Calculated properties

[r2SCAN] rhombohedral Ag2PbWO6 (space group R3, rhombohedral): mass per unit volume = 8.34 g cm⁻³, energy relative to competing phases = 107 meV atom⁻¹, cohesive energy per atom = 4.56 eV per atom
[r2SCAN+rVV10] KC9 (space group C2/m): mass per unit volume = 1.93 g cm⁻³, energy relative to competing phases = 14 meV atom⁻¹, cohesive energy per atom = 7.06 eV per atom, DOS(EF) = 0.23 per eV per atom
[PBE] BiCuOS (space group P4/nmm): mass per unit volume = 8.09 g cm⁻³, cohesive energy per atom = 3.73 eV per atom
[PBE] monoclinic Li2W3O10 (space group C2, monoclinic): mass per unit volume = 2.56 g cm⁻³, energy relative to competing phases = 95 meV atom⁻¹, cohesive energy per atom = 6.10 eV per atom
[r2SCAN+D4] NH4N5S4O (space group C2/m): mass per unit volume = 2.09 g cm⁻³, energy relative to competing phases = 378 meV atom⁻¹
[r2SCAN] tetragonal Fe6Co2C (space group I4/mmm, tetragonal): mass per unit volume = 7.71 g cm⁻³, energy relative to competing phases = 145 meV atom⁻¹, cohesive energy per atom = 4.98 eV per atom, DOS(EF) = 0.30 per eV per atom
[r2SCAN] Sc2OsRh (space group Fm-3m): mass per unit volume = 9.67 g cm⁻³, cohesive energy per atom = 6.15 eV per atom, DOS(EF) = 0.48 per eV per atom
[rev-vdW-DF2] triclinic SnP2Se2S4 (space group P1, triclinic): mass per unit volume = 3.63 g cm⁻³, energy relative to competing phases = 17 meV atom⁻¹
[r2SCAN] hexagonal NiPt2B2 (space group P6_3/mmc, hexagonal): mass per unit volume = 13.89 g cm⁻³, energy relative to competing phases = 22 meV atom⁻¹, cohesive energy per atom = 5.93 eV per atom, DOS(EF) = 0.24 per eV per atom
[PBE] cubic Tl2MnVCl6 (space group Fm-3m, cubic): mass per unit volume = 4.80 g cm⁻³, energy relative to competing phases = 37 meV atom⁻¹, cohesive energy per atom = 3.28 eV per atom
[r2SCAN] cubic NaAsF6 (space group Fm-3m, cubic): mass per unit volume = 2.74 g cm⁻³, energy relative to competing phases = 10 meV atom⁻¹, cohesive energy per atom = 3.73 eV per atom
[r2SCAN] tetragonal Y2HfWO8 (space group I-4, tetragonal): mass per unit volume = 7.45 g cm⁻³, cohesive energy per atom = 7.18 eV per atom
[r2SCAN] tetragonal LiAgIn2Po4 (space group I-4, tetragonal): mass per unit volume = 6.64 g cm⁻³, energy relative to competing phases = 6 meV atom⁻¹, cohesive energy per atom = 2.63 eV per atom
[PBE] hexagonal Ti6Si2B (space group P-62m, hexagonal): mass per unit volume = 4.44 g cm⁻³, energy relative to competing phases = -20 meV atom⁻¹, cohesive energy per atom = 5.89 eV per atom, DOS(EF) = 0.59 per eV per atom
[r2SCAN+rVV10] tetragonal KNi4Se3 (space group P4/mmm, tetragonal): mass per unit volume = 6.11 g cm⁻³, energy relative to competing phases = 89 meV atom⁻¹, cohesive energy per atom = 4.00 eV per atom, DOS(EF) = 0.80 per eV per atom
[r2SCAN] monoclinic CdGeO3 (space group P2_1/c, monoclinic): mass per unit volume = 5.23 g cm⁻³, energy relative to competing phases = 97 meV atom⁻¹, cohesive energy per atom = 4.24 eV per atom [measured: CdGeO3 (diopside type, C2/c): density 5.7 g/cm³ (direct density measurement)]
[r2SCAN+D4] orthorhombic PtS2 (space group Pbca, orthorhombic): mass per unit volume = 7.10 g cm⁻³ [measured: PtS2 (P-3m1): density 7.66 g/cm³ (298 K)]
[r2SCAN] hexagonal LaPt2B (space group P6_222, hexagonal): mass per unit volume = 12.63 g cm⁻³, energy relative to competing phases = -14 meV atom⁻¹, cohesive energy per atom = 6.38 eV per atom, DOS(EF) = 0.26 per eV per atom
[r2SCAN+rVV10] monoclinic V3O7 (space group P2_1/m, monoclinic): mass per unit volume = 3.59 g cm⁻³, energy relative to competing phases = 36 meV atom⁻¹, cohesive energy per atom = 6.00 eV per atom, DOS(EF) = 0.14 per eV per atom [measured: V3O7 (C2/c): density 3.46 g/cm³ (single crystal, macroscopic density)]
[r2SCAN+U] tetragonal CsNiF4 (space group P4/mbm, tetragonal): mass per unit volume = 4.70 g cm⁻³
[r2SCAN] RbSc(SeO3)2 (space group P63mc): mass per unit volume = 3.81 g cm⁻³, energy relative to competing phases = -55 meV atom⁻¹, cohesive energy per atom = 4.58 eV per atom
[r2SCAN] monoclinic ZnCo2S4 (space group C2/m, monoclinic): mass per unit volume = 4.71 g cm⁻³, cohesive energy per atom = 3.74 eV per atom
[PBE] YOsCl (space group P4/nmm): mass per unit volume = 7.35 g cm⁻³, energy relative to competing phases = 316 meV atom⁻¹, cohesive energy per atom = 5.58 eV per atom, DOS(EF) = 1.01 per eV per atom
[r2SCAN] tetragonal TiMnSb4 (space group I422, tetragonal): mass per unit volume = 7.49 g cm⁻³, cohesive energy per atom = 3.23 eV per atom, DOS(EF) = 0.304 per eV per atom